Within HISS, an O vacancy with added NH near the a-HfO$_{2}$/a-In$_{2}$O$_{3}$ interface (within non-crystalline In$_{2}$O$_{3}$, 0.6 Å from interface no. 1) (remark: one site in one model; a lower state of another sort isn't counted; a lower structure may be missing; the passivant doesn't stay bonded at the defect; the defect moves or rebonds away from this site; includes a wider rearrangement of the stack; not checked against measurements) is found to have a reaction energy for passivation with N$_{2}$ and H$_{2}$ molecules as sources and sinks of atoms (negative if exothermic), E$_{F}$ at mid-gap of amorphous In$_{2}$O$_{3}$ of -1.27 eV and an energy of the passivation reaction with NH$_{3}$ that releases H$_{2}$ (negative = exothermic), E$_{F}$ at midgap of amorphous In$_{2}$O$_{3}$ of -0.04 eV.